r2SCAN+rVV10 with HSE06 band edges run on 2H-MoTe₂ (P6₃/mmc, no. 194), Hᵢ center finished: transition level above valence band (+1/0) = 1.03 eV, transition level below conduction band (+1/0) = 0.16 eV
r²SCAN run on Ru₀.₂₆₇Al₀.₇₃₃P (F4̄3m, no. 216), substitutionally disordered alloy finished: mean nearest neighbour distances (Al–P) = 2.37 Å, mean nearest neighbour distances (Ru–P) = 2.27 Å